We ran revPBE on sodium iron arsenide in P4/nmm (-1% axial strain in the [001] direction) (remark: doubtful) and found that its theoretical band gap Eg is 0.00 eV.